DFT results

Formula & Case & Functional & Remark & Isotropic ¹⁷O hyperfine coupling a [MHz] & Axial ¹⁷O hyperfine coupling b (A∥ = a + 2b) [MHz] \\
\hline
baddeleyite-type HfO$_{2}$ & indium–nitrogen complex (In$_{\mathrm{Hf}}$–N$_{\mathrm{O}}$), charge +1, spin 1/2, on the O site with 3 Hf at a mean 2.08 Å, about C1 symmetry, nucleus: O with 3 Hf at 2.05 to 2.11 Å, 2.7 Å from the atom with the most spin & r²SCAN on HSE06 geometries & in a test radical the isotropic part was over 25% off the all-electron value & -11.1 & -5.70 \\